Simulation summary

r2SCAN+rVV10 predicts that the etch step F2(g) → F (on a further Si and a further Si) + F (on a further Si), with the surface's Si-Si parted (the first reaction of F2 near the Ge-Si back bond of (*Si)GeF3; once the site has reacted with 2 F2; Ge in place of the reacting Si atom) on Si(100)-(2×1), with one F on each dimer atom (1.18 nm² cell) (remark: this method missed its lab check on barriers; another bond may react more easily; the saddle may be that of another motion) has an activation energy from the adsorbed state of 0.04 eV, an apparent activation barrier relative to the separated reactants of -0.13 eV, an Eb,rev of 5.60 eV and an Ea,overall (largest rise from any state to a later one) of 0.04 eV.